{"formula": "Ti₂W₅", "sg": "#69", "case": "+1.5% uniaxial strain parallel to [001]", "xc": "PBE", "density of states within about 0.2 eV of the Fermi energy [states/eV per atom]": 0.893}